We ran r2SCAN+rVV10 on C₁₆H₁₈Se₂ (P1̄, triclinic) and found that its average Bader charge of C is -0.05 e, its average Bader charge of H is 0.04 e and its average Bader charge of Se is 0.04 e.
We ran r2SCAN on Sc₂Rh₅Si (Pbam, orthorhombic) and found that its average Bader charge of Sc is 1.58 e, its average Bader charge of Rh is -0.74 e and its average Bader charge of Si is 0.54 e.
When La₂RhAuC (P4/mmm, tetragonal) is calculated with r2SCAN, the average Bader charge of La is 1.60 e, the average Bader charge of Rh is -0.53 e, the average Bader charge of Au is -1.34 e and the average Bader charge of C is -1.34 e.
We ran r2SCAN+U on SrNpHfO₆ (P3̄1c, trigonal) and found that its average Bader charge of Sr is 1.71 e, its average Bader charge of Np is 2.81 e, its average Bader charge of Hf is 2.67 e and its average Bader charge of O is -1.20 e.
When Sc₂Pt₂Au (P4/mbm, tetragonal) is calculated with r2SCAN, the average Bader charge of Sc is 1.71 e, the average Bader charge of Pt is -1.39 e and the average Bader charge of Au is -0.64 e.
When TaCrB₄ (P6/mmm, hexagonal) is calculated with r2SCAN, the average Bader charge of Ta is 1.56 e, the average Bader charge of Cr is 1.11 e and the average Bader charge of B is -0.67 e.
When Ca₅Pd₄ (C2/m, monoclinic) is calculated with r2SCAN, the average Bader charge of Ca is 1.31 e and the average Bader charge of Pd is -1.64 e.
When MgPt9Zn2 (P4/mmm) is calculated with r2SCAN, the average Bader charge of Mg is 1.67 e, the average Bader charge of Pt is -0.36 e and the average Bader charge of Zn is 0.81 e.
We ran r2SCAN on SrCaAgSn (F4̄3m, cubic) and found that its average Bader charge of Sr is 1.31 e, its average Bader charge of Ca is 1.36 e, its average Bader charge of Ag is -0.92 e and its average Bader charge of Sn is -1.75 e.
When IrTe₅ (C2/m, monoclinic) is calculated with r2SCAN+rVV10, the average Bader charge of Ir is -0.37 e and the average Bader charge of Te is 0.07 e.
We ran r2SCAN+rVV10 on LiCe₂Br₈ (C2/m, monoclinic) and found that its average Bader charge of Li is 0.91 e, its average Bader charge of Ce is 2.02 e and its average Bader charge of Br is -0.62 e.
We ran r2SCAN on ScRhGa₂ (Cmcm, orthorhombic) and found that its average Bader charge of Sc is 1.60 e, its average Bader charge of Rh is -1.36 e and its average Bader charge of Ga is -0.12 e.
We ran r2SCAN on La₃RuIn₃Ge₂ (P6̄2m, hexagonal) and found that its average Bader charge of La is 1.39 e, its average Bader charge of Ru is -1.15 e, its average Bader charge of In is -0.07 e and its average Bader charge of Ge is -1.40 e.
We ran r2SCAN on CaNi2P2 (P4/nmm) and found that its average Bader charge of Ca is 1.39 e, its average Bader charge of Ni is -0.03 e and its average Bader charge of P is -0.67 e.
We ran r2SCAN on SrPt4Ge2 (P42/mnm) and found that its average Bader charge of Sr is 1.41 e, its average Bader charge of Pt is -0.58 e and its average Bader charge of Ge is 0.46 e.
We ran r2SCAN on Cr3Ir (Pm-3n) and found that its average Bader charge of Cr is 0.62 e and its average Bader charge of Ir is -1.87 e.